Au (Fm-3m), Bi impurity by PBEsol on r2SCAN geometries (remark: the same calculation in r2SCAN missed its lab check on differences between solutes) => Q_vac (equilibrium, from the most stable site) 1.04 eV